Q: What does GGA-PBEsol give for As2BaCu4 (Cmmm, no. 65) (external pressure of 5 GPa)?
A: The lowest Γ-point phonon frequency excluding acoustic modes (imaginary reported as negative) is 39.53 cm^-1.

Q: What does GGA-PBEsol give for AlAuLiSc (F-43m, no. 216)?
A: The lowest Γ-point phonon frequency excluding acoustic modes (imaginary reported as negative) is 176.2 cm^-1.

Task: estimate the GGA-PBEsol result for Ti2NiAu (P4mm) (+1.2% biaxial strain in the (100) plane).
Answer: lowest Γ-point phonon frequency excluding acoustic modes (imaginary reported as negative) 125.2 cm^-1

Task: estimate the r²SCAN result for O8PdSrV2 (P-3, no. 147).
Answer: lowest Γ-point phonon frequency excluding acoustic modes (imaginary reported as negative) 55.87 cm^-1, ε∞ (isotropic average) 5.383, n_avg (long-wavelength limit, mean over directions) 2.320 and birefringence (ne − no) -0.241

Task: estimate the r²SCAN result for wurtzite beryllium sulphide (P6_3mc, no. 186).
Answer: lowest Γ-point phonon frequency excluding acoustic modes (imaginary reported as negative) 165.8 cm^-1, orientation-averaged phonon thermal conductivity at 300 K 120.8 W/mK, phonon thermal conductivity perpendicular to the c-axis at 300 K 122.5 W/mK, κL along the c axis at 300 K 117.3 W/mK and directionally averaged lattice thermal conductivity at 300 K without isotope scattering 129.7 W/mK

Q: What does HSE12s give for AlGaTe3 (Cc, no. 9) (+2% biaxial strain parallel to (100), zero out-of-plane strain)?
A: The lowest Γ-point phonon frequency excluding acoustic modes (imaginary reported as negative) is 37.19 cm^-1.

Task: estimate the GGA-PBEsol result for La2NiZn (Amm2, no. 38) (external pressure of 6 GPa).
Answer: lowest Γ-point phonon frequency excluding acoustic modes (imaginary reported as negative) 65.90 cm^-1

Task: estimate the r²SCAN result for Hg2STe (I-42d).
Answer: lowest Γ-point phonon frequency excluding acoustic modes (imaginary reported as negative) 16.68 cm^-1

Q: What does GGA-PBEsol give for Ga3PtRh2Sc3 (P-62m, no. 189)?
A: The lowest Γ-point phonon frequency excluding acoustic modes (imaginary reported as negative) is 80.15 cm^-1.

Q: What does GGA-PBEsol give for Br2ClK3 (P-3m1, no. 164) (external pressure of 0.5 GPa)?
A: The lowest Γ-point phonon frequency excluding acoustic modes (imaginary reported as negative) is 60.18 cm^-1, the ε∞ (isotropic average) is 2.581, the n_avg (long-wavelength limit, mean over directions) is 1.607 and the birefringence (ne − no) is -0.003.

Q: What does HSE06 give for ordered Sn0.25Ge0.125Si0.625 (P3m1, no. 156)?
A: The lowest Γ-point phonon frequency excluding acoustic modes (imaginary reported as negative) is 50.16 cm^-1.

Task: estimate the GGA-PBEsol result for MgZnO2 (P-6m2) (at 1.5 GPa).
Answer: lowest Γ-point phonon frequency excluding acoustic modes (imaginary reported as negative) 198.1 cm^-1, orientation-averaged phonon thermal conductivity at 300 K 29.50 W/mK, phonon thermal conductivity perpendicular to the c-axis at 300 K 23.85 W/mK, κL along the c axis at 300 K 40.80 W/mK and directionally averaged lattice thermal conductivity at 300 K without isotope scattering 30.74 W/mK

Q: What does GGA-PBEsol give for BaCaBeSb2 (Cmc21) (at 2 GPa)?
A: The lowest Γ-point phonon frequency excluding acoustic modes (imaginary reported as negative) is 54.45 cm^-1.

Task: estimate the r²SCAN result for ZrTiCu (I4mm).
Answer: lowest Γ-point phonon frequency excluding acoustic modes (imaginary reported as negative) 151.4 cm^-1

Q: What does r2SCAN+rVV10 give for ZrSnSeTe3 (P3m1)?
A: The lowest Γ-point phonon frequency excluding acoustic modes (imaginary reported as negative) is 18.21 cm^-1.

Q: What does SevenNet-l3i5+D3(BJ) (machine-learned potential) give for Ba2CuNiO4 (C2/m) (-3% biaxial strain in the (001) plane)?
A: The lowest Γ-point phonon frequency excluding acoustic modes (imaginary reported as negative) is 60.71 cm^-1.

Task: estimate the GGA-PBEsol result for Cu3Au-type Ni3Sn (+1.5% isotropic strain within the (001) plane).
Answer: lowest Γ-point phonon frequency excluding acoustic modes (imaginary reported as negative) 136.8 cm^-1

Task: estimate the r²SCAN result for B7NP6 (I-4m2, no. 119) (-2.4% strain applied along the [001] axis).
Answer: lowest Γ-point phonon frequency excluding acoustic modes (imaginary reported as negative) -135.2 cm^-1

Task: estimate the HSE06 result for AlAuTa2 (P4/mmm, no. 123).
Answer: lowest Γ-point phonon frequency excluding acoustic modes (imaginary reported as negative) 90.00 cm^-1

Q: What does GGA-PBEsol give for BiO2Rb (C2/c, no. 15)?
A: The lowest Γ-point phonon frequency excluding acoustic modes (imaginary reported as negative) is 57.57 cm^-1.

Q: What does GGA-PBEsol give for In2NZr6 (Fm-3m, no. 225)?
A: The lowest Γ-point phonon frequency excluding acoustic modes (imaginary reported as negative) is 76.02 cm^-1.

Q: What does GGA-PBEsol give for AgTaZr (P4/nmm, no. 129)?
A: The lowest Γ-point phonon frequency excluding acoustic modes (imaginary reported as negative) is 78.41 cm^-1, the ρab (phonon-limited, 300 K) is 24.19 micro-ohm cm, the phonon-limited electrical resistivity ρc at 300 K is 35.62 micro-ohm cm, the electron-phonon mass enhancement parameter λ is 0.573 and the electronic mean free path ℓ at 300 K is 4.265 nm.

Task: estimate the GGA-PBEsol result for AlBaOSr2 (P4/mmm, no. 123).
Answer: lowest Γ-point phonon frequency excluding acoustic modes (imaginary reported as negative) 63.42 cm^-1

Q: What does GGA-PBEsol give for ordered Sn0.625Si0.375 (Cm, no. 8)?
A: The lowest Γ-point phonon frequency excluding acoustic modes (imaginary reported as negative) is 37.04 cm^-1.

Task: estimate the r²SCAN result for Nb11Os (Immm) (at 12 GPa).
Answer: lowest Γ-point phonon frequency excluding acoustic modes (imaginary reported as negative) 121.8 cm^-1

Q: What does r²SCAN give for ClNaO2 (C2/c, no. 15) (-0.5% strain applied along the [001] axis)?
A: The lowest Γ-point phonon frequency excluding acoustic modes (imaginary reported as negative) is 78.79 cm^-1, the ε∞ (isotropic average) is 2.550 and the n_avg (long-wavelength limit, mean over directions) is 1.597.

Task: estimate the r²SCAN result for ordered In0.75Al0.25N (R3m, no. 160).
Answer: lowest Γ-point phonon frequency excluding acoustic modes (imaginary reported as negative) 64.71 cm^-1

Task: estimate the rVV10 result for Al2PbBr6 (R3) (on the lattice of Ga2PbBr6).
Answer: lowest Γ-point phonon frequency excluding acoustic modes (imaginary reported as negative) 32.36 cm^-1

Q: What does GGA-PBEsol give for As3Ba3In2P (C2, no. 5) (external pressure of 2 GPa)?
A: The lowest Γ-point phonon frequency excluding acoustic modes (imaginary reported as negative) is 41.20 cm^-1.

Q: What does BEEF-vdW give for nickel monoaluminide (P6_3/mmc, no. 194)?
A: The lowest Γ-point phonon frequency excluding acoustic modes (imaginary reported as negative) is 202.6 cm^-1.

Q: What does GGA-PBEsol give for Pb2SeTe (Pmm2) (+2.4% uniaxial strain along [010])?
A: The lowest Γ-point phonon frequency excluding acoustic modes (imaginary reported as negative) is -51.03 cm^-1.

Task: estimate the r²SCAN result for CoY (Cmcm, no. 63) (with the lattice vectors of YGe).
Answer: lowest Γ-point phonon frequency excluding acoustic modes (imaginary reported as negative) 99.29 cm^-1